DFT results

PBEsol on HSE06 geometries run on Si, Cr_Si center, charge -1, spin 3/2, about C3v symmetry, nucleus: Si with 4 Si at 2.34 to 2.36 Å, 5.86 Å from the atom with the most spin, mean of 3 alike (remark: the isotropic part lacks core polarization) finished: isotropic ²⁹Si hyperfine coupling a = -5.20 MHz, axial ²⁹Si hyperfine coupling b (A∥ = a + 2b) = -0.06 MHz